Task: estimate the PBEsol result for Sc4InGaC2 (P-6m2).
Answer: V/N 17.4 Å^3/atom

Q: What does PBEsol give for Sc3Rh2Ag (P4/mmm)?
A: The E_f is -0.77 eV per atom.

Task: estimate the PET-OMAD-S (machine-learned potential) result for MoNi5 (Cmmm) (at 2 GPa) (remark: without LO-TO splitting).
Answer: highest-frequency Γ mode without LO–TO splitting 279 1/cm

Task: estimate the MACE-MPA-0+D3(BJ) (machine-learned potential) result for K2SnGeBr6 (R3).
Answer: lowest q = 0 optical phonon frequency ν_opt (minus sign if imaginary) 25.08 1/cm

Q: What does HSE06 give for VGaO2 (R-3m) (remark: doubtful: the cells may be in different spin or electronic states, so their differences needn't come from the stated change)?
A: The lowest q = 0 optical phonon frequency ν_opt (minus sign if imaginary) is 62.88 1/cm.

Task: estimate the MACE-MPA-0 (machine-learned potential) result for RbLiCdO2 (P3m1).
Answer: Hill-averaged shear modulus GH 25.03 GPa, Young's modulus (Voigt–Reuss–Hill average) 64.25 GPa, elastic stiffness coefficient c11 76.68 GPa, elastic stiffness coefficient c12 27.58 GPa, elastic stiffness coefficient c13 33.88 GPa and elastic stiffness coefficient c33 108.8 GPa

Task: estimate the MN15-L result for K2SrOsO6 (Fm-3m) (remark: doubtful).
Answer: hole effective mass mh* harmonically averaged over directions 2.699 m_e

Q: What does SOGGA give for HgP2 (I4122)?
A: The E_f is 0.02 eV per atom.

Task: estimate the PBEsol result for ordered Cd0.5Zn0.5Te (Pmm2) (+2% equibiaxial strain in (001), other strain components zero).
Answer: strain energy 7.175 meV per atom and mean in-plane stress σ∥ (positive = tensile) 1.778 GPa

Q: What does r2SCAN+D3(BJ)-ATM give for Rb4K4Se3S (Pm)?
A: The E_f is -1.32 eV per atom.

Task: estimate the PBEsol result for K2ZrRuO6 (Fm-3m) (remark: without LO-TO splitting).
Answer: highest-frequency Γ mode without LO–TO splitting 829 1/cm

Q: What does PBEsol give for ordered Mg0.75Zn0.25Cl2 (C2)?
A: The ρ is 2.000 g/cm3, the average distance from each atom to its closest neighbor is 2.311 Å, the angle β between the conventional lattice vectors a and c is 90.06 °, the average distance d_avg from Zn to the 4 nearest atoms is 2.264 Å and the average distance d_avg from Mg to the 4 nearest atoms is 2.349 Å.